HSE06 band edges on the r2SCAN+rVV10 line-up predicts that the short-circuited Ru(0001)/Pca2_1-Hf<sub>0.5</sub>Zr<sub>0.5</sub>O<sub>2</sub>(111)/Ru(0001) heterostructure (6 cation planes thick, ordered alloy, hcp Ru strained to fit the film, abrupt single-domain model, polarization counted from cubic fluorite, with La in place of all the outermost cations and 1/2 O removed for each outermost cation at its top interface, polarized away from the top interface) (remark: this method missed its lab check) has an n-type SBH (polarization away from the interface) of 2.87 eV, an n-type Schottky barrier with polarisation pointing towards the interface of 2.40 eV, an E<sub>F</sub> − E<sub>V</sub> at the interface that the polarisation points away from of 2.84 eV and a hole barrier height for polarization directed toward the interface of 3.32 eV.

HSE06+rVV10 on r2SCAN+rVV10 geometries predicts that one Zr atom on free-standing monolayer 1H-WS2 with one W vacancy (where it lands, in a periodic sheet of 80 atoms) has a top filled electronic level, measured from the vacuum level on the side where the atom sits of -6.07 eV and a lowest unoccupied molecular orbital (LUMO) energy with respect to the vacuum on the atom's side of the sheet of -5.52 eV.

harmonic transition-state theory on r2SCAN+rVV10//rev-vdW-DF2 predicts that the reaction Hf(N(CH3)2)3(NH2)* → Hf(N(CH3)2)3* + NH2* on Hf/N-terminated HfN(100) (remark: the same calculation in rev-vdW-DF2 missed its lab check on barriers) has a decadic logarithm of the forward rate coefficient in s⁻¹ at 200 °C of 0.9, a decadic logarithm of the forward rate coefficient in s⁻¹ at 300 °C of 3.2 and a decadic logarithm of the forward rate coefficient in s⁻¹ at 400 °C of 4.7.

transition-state theory on optB88-vdW//r2SCAN+rVV10 predicts that the reaction Ru(tmm)(CO)3 → Ru(tmm)(CO)2* + CO (Ru(tmm)(CO)3 = tricarbonyl(trimethylenemethane)ruthenium) at a full inhibitor layer of (dimethylamino)trimethylsilane (bound by SiMe3(NMe2) + H* → SiC3H9* + C2H7N; 2.5 per nm²), less one molecule per cell, on OH-terminated amorphous HfO<sub>2</sub> (6.7 OH nm⁻²) (surface cell area 1.19 nm², p = 10 Pa) (remark: not checked against measurements; one patch of a glass that a learned potential made; with estimated vibrations) has an E<sub>A</sub> (Arrhenius) for volatile product desorption at 250 °C of 0.30 eV and a 250 °C desorption rate constant of the gaseous product, as log10(k/s⁻¹) of 11.0.

scalar-relativistic r2SCAN predicts that the Ne + Na system (two neutral atoms in free space) (lowest state found, E<sub>int</sub>/V<sub>nn</sub>, with V<sub>nn</sub> the nuclear repulsion energy) (remark: not checked against measurements) has a screening function at r = 0.8 Å of 0.0420, a screening function at r = 0.9 Å of 0.0319, a screening function at r = 1 Å of 0.0221, a screening function at r = 1.1 Å of 0.0149, a screening function at r = 1.2 Å of 0.00998 and a screening function at r = 1.3 Å of 0.00665.

r2SCAN+rVV10 predicts that polar orthorhombic (Pca21) Hf<sub>0.5</sub>Zr<sub>0.5</sub>O<sub>2</sub> with Sc on 12.5% of the cation sites and compensating vacancies on 3.12% of the O sites ((111) film, 0% biaxial strain, Hf<sub>14</sub>Zr<sub>14</sub>Sc<sub>4</sub>O<sub>62</sub> SQS cell, single domain, axis 1 = long axis, axis 3 ∥ P (fluorite reference)) (remark: not checked against measurements) has a C<sub>11</sub> of 315 GPa, a C<sub>22</sub> of 398 GPa, a C<sub>33</sub> of 406 GPa, a C<sub>23</sub> of 135 GPa, a C<sub>13</sub> of 99 GPa and a C<sub>12</sub> of 142 GPa.

HSE06 on r2SCAN geometries predicts that an O atom (bonded to 1 In and 2 Ga; 3.00 Å from the defect) at an O vacancy holding one H (charge +1; as H on metal; the missing O was bonded to 1 Ga and 3 Zn; nearest metals Zn at 1.8 Å, Zn at 1.9 Å, Zn at 2.6 Å, Ga at 3.0 Å and In at 3.4 Å) in amorphous InGaZnO4 (remark: such values missed their lab check; a learned potential made the glass) has a ¹⁷O C_Q of 6.07 MHz.

r2SCAN-D4/SMD//B3LYP-D4 predicts that HF<sub>2</sub>⁻-induced Si–H bond rupture in SiH(SiH<sub>3</sub>)<sub>2</sub>-H (a molecular model of silicon) in aqueous media (3 added explicit waters, c(etchant) = 1 mol/L, along the associative path) (remark: this method missed its lab check) has a ΔG‡(25 °C, largest rise from reactants or any earlier minimum) of 67.4 kJ/mol and a lg(k/s⁻¹) per bond from Eyring theory at 25 °C and c(etchant) = 1 mol/L of 1.0.

rev-vdW-DF2//r2SCAN+rVV10 predicts that the reaction PH2* → PH* + H* (decomposition of an adsorbed fragment; the group's H moves to a surface Si atom that is two bonds from its site) at two neighbouring atoms of a step's edge (Si-PH2 and bare Si) on H-precovered 4H-SiC(000-1) surface with bilayer steps, bare only where the reaction needs open sites (2.62 nm² surface cell) (remark: not checked against measurements) has an energy of reaction of -0.24 eV.

r2SCAN predicts that a H<sub>i</sub> center in cubic indium(III) oxide (charge +1, C1 symmetry, local vibrational mode: the 2nd highest of 4, a bend or wag of H across its bond to O) has a harmonic frequency ω of 1037 cm⁻¹ and a harmonic LVM frequency ω after D-for-H substitution at the defect of 750 cm⁻¹.

ωB97M-V//ωB97X-D3(BJ) predicts that the gas-phase dissociation TaCl4(SMe)⁺ → TaCl3(SMe)⁺ + Cl (remark: not checked against measurements) has a dissociation energy at 0 K of 1.77 eV.

HSE06 (partly with r2SCAN force constants) + T-matrix and Boltzmann transport gives Ta on Ga's site in alpha-Ga2O3 (space group R-3c) (charge +2, no free-carrier scattering, 1e20 defects/cm³) (remark: the same calculation in r2SCAN missed its lab check on dopants that give free carriers; the defect's scattering is probably a little low) an average defect scattering rate of 1.5 THz phonons from the force-constant difference alone of 1.4 ns⁻¹, an average defect scattering rate of 2 THz phonons from the force-constant difference alone of 5.7 ns⁻¹, an average defect scattering rate of 3 THz phonons from the force-constant difference alone of 60 ns⁻¹, an average defect scattering rate of 4 THz phonons from the force-constant difference alone of 85 ns⁻¹, an average defect scattering rate of 6 THz phonons from the force-constant difference alone of 69 ns⁻¹ and an average defect scattering rate of 8 THz phonons from the force-constant difference alone of 130 ns⁻¹.

r2SCAN+rVV10//rev-vdW-DF2 gives wurtzite copper hydride (remark: not checked against measurements) a formation energy per atom of 0.1 eV atom⁻¹. Measurements on it find a formation enthalpy of 5.1 kcal/mol (298 K).

HSE06 gives the Σ13 (510)[001] symmetric tilt grain boundary in diamond-cubic Si (remark: not checked against measurements; a lower structure may exist) a W<sub>sep</sub> of 2.81 J/m2.

ωB97M-V//PBE0-D3(BJ) predicts that the gas-phase reaction HfF4(OMe2) → HfF4 + Me2O (remark: not checked against measurements) has a DH_298 (bond dissociation enthalpy) of 88.3 kJ/mol, a reaction Gibbs energy, Δ<sub>r</sub>G, at T = 298 K and p = 1 bar of 46 kJ/mol, a reaction Gibbs energy, Δ<sub>r</sub>G, at T = 500 K and p = 1 bar of 16 kJ/mol and a reaction Gibbs energy, Δ<sub>r</sub>G, at T = 700 K and p = 1 bar of -14 kJ/mol.

optB88-vdW//rev-vdW-DF2 predicts that CH<sub>3</sub>CHOH* → CH<sub>2</sub>CHOH* + H* on Rh(111) (remark: the same calculation in rev-vdW-DF2 missed its lab check) has an activation energy from the adsorbed reactant of 0.63 eV.

RPBE//r2SCAN+rVV10 gives m-ZrO<sub>2</sub>(-111), initially bare, θ(HCl) = 0.8 nm⁻² (1.33 nm² surface cell) a surface-modification-induced change in vacuum level relative to the electrostatic potential at the slab center of 0.13 eV.

LAK on r2SCAN geometries predicts that an O atom (bonded to 3 In; 3.36 Å from the defect) at interstitial H (charge -1; as H on metal; nearest metals Zn at 1.6 Å, In at 2.1 Å, In at 3.1 Å, In at 3.6 Å and Zn at 3.6 Å) in indium zinc oxide (amorphous, 2 In per 1 Zn) (remark: such values missed their lab check; a learned potential made the glass; usually not the lowest form at this charge) has a ¹⁷O C_Q of 4.68 MHz.

HSE06 predicts that an Au<sub>i</sub> center in beta-silicon nitride (space group P6<sub>3</sub>/m, hexagonal) (charge 0, spin 1/2, about C3h symmetry, nucleus: Si with 4 N at 1.73 to 1.74 Å, 3.96 Å from the atom with the most spin, mean of 6 alike) has a spin-up minus spin-down electron count in the atom's Voronoi cell of 0.002 electrons and an integrated d spin density inside the atomic PAW sphere of 0.001 electrons.

PBE0-D3(BJ) on r2SCAN+rVV10 geometries predicts that the reaction Si-O + H2O → Si-OH + H-O of one molecule with one Si-O bond in SiO<sub>2</sub> in non-crystalline form (attack at the Si of one SiO4 unit, 1.65 Å bond picked for low final-state energy, leaving O shared by 2 Si with a bridging angle of 157°) (remark: the same calculation in r2SCAN+rVV10 missed its lab check on reaction energies; a learned potential made the glass) has a reaction energy relative to the gas-phase molecule and the pristine glass (negative = exothermic) of -0.80 eV.

PBEsol ΔSCF on r2SCAN+rVV10 geometries gives a C atom (bonded to 3 H and C; one of 4 alike) of intact adsorbed Zr(NEtMe)4 on pristine MgO(100) (surface coverage 0.71 nm⁻²) (remark: its lab check passed, but had no case like this) a C 1s core ionization energy (relative to the vacuum level of the surface with no adsorbate, calibrated using one experimental peak) of 289.27 eV.

r2SCAN gives BaRh<sub>2</sub>P<sub>2</sub> (space group I4/mmm, tetragonal) (r2SCAN-optimized geometry) a ρ₀λ product along a (constant mean free path approximation) of 12.1 ×10⁻¹⁶ Ω m², a c-axis ρ₀λ figure of merit in the constant-mean-free-path approximation of 18.4 ×10⁻¹⁶ Ω m² and a ρλ product (constant mean free path, from the direction-averaged conductivity) of 13.6 ×10⁻¹⁶ Ω m².

harmonic transition-state theory on optB88-vdW//rev-vdW-DF2 gives the surface step CH<sub>3</sub>N(CH)CH<sub>2</sub>* + O* → CH<sub>3</sub>N(CH)CH* + OH* on the (110) face of molybdenum (remark: the same calculation in rev-vdW-DF2 missed its lab check on barriers) a log10 of the site-normalized forward rate constant in s⁻¹ at unit coverages, 200 °C of -1.9, a log10 of the site-normalized forward rate constant in s⁻¹ at unit coverages, 300 °C of 0.7, a log10 of the site-normalized forward rate constant in s⁻¹ at unit coverages, 400 °C of 2.5 and a 300 °C reverse rate constant per site at unit coverages, log10(k/s⁻¹) of 7.4.

RPBE//rev-vdW-DF2 gives the reaction Ru(acac)3(g) + 3/2 SiH4(g) → Ru(s) + 3/2 SiH3OC(CH3)(CHC(CH3)(O))(g) + 3 C2H4(g) + 3/2 CO2(g) (acac: acetylacetonate) (remark: this method missed its lab check, putting depositions too far uphill) a ΔE<sub>el</sub> for the reaction of -0.35 eV, a reaction Gibbs energy at 200 °C with all gaseous species at partial pressures of 1 bar of -3.25 eV, a reaction Gibbs energy at 300 °C with all gaseous species at partial pressures of 1 bar of -3.82 eV and a reaction Gibbs energy at 400 °C with all gaseous species at partial pressures of 1 bar of -4.39 eV.